Simulation summary

Within r2SCAN, SnP3O9 (P312) is found to have an average electron effective mass of 1.50 mₑ.
YBeF5 (C2/c) was studied in r2SCAN, where its average electron effective mass equals 0.64 mₑ.
MgRbSbS3 (P2_1/m) was studied in r²SCAN+rVV10, where its average electron effective mass equals 0.53 mₑ.
Within r²SCAN+rVV10, UPb2AgS5 (Cmc2_1) is found to have an average electron effective mass of 11.00 mₑ.
Ga2SrAs2 (P6_3/mmc) was studied in r2SCAN, where its average electron effective mass equals 0.06 mₑ.
Within r²SCAN+U+rVV10, ScInVCl6 (P-31c) is found to have an average electron effective mass of 5.00 mₑ.
Within r²SCAN+rVV10, AgCs2AsI6 (Fm-3m) is found to have an average electron effective mass of 0.19 mₑ.
Rb3IrH6 (Fm-3m) was studied in r2SCAN, where its average electron effective mass equals 0.59 mₑ.
Within r²SCAN+U+rVV10, BaCu2MnCl8 (C2/m) is found to have an average electron effective mass of 1.80 mₑ.
Cu4SrS3 (Cmcm) was studied in r2SCAN, where its average electron effective mass equals 0.31 mₑ.
Within r²SCAN+rVV10, C13H9CoNO5 (Imma) is found to have an average electron effective mass of 43.00 mₑ.
Cs2GeCl6 (Fm-3m) was studied in r²SCAN+rVV10, where its average electron effective mass equals 0.63 mₑ.
Within r2SCAN, Cs2AmAs2O8 (I4_1/amd) is found to have an average electron effective mass of 9.80 mₑ.
Fr2NaEuCl6 (Fm-3m) was studied in r²SCAN+rVV10, where its average electron effective mass equals 6.40 mₑ.
Within r²SCAN+U, Cr2Zn2O7 (Cm) is found to have an average electron effective mass of 5.10 mₑ.
Within r2SCAN, AgSbF4 (I4_1md) is found to have an average electron effective mass of 1.50 mₑ.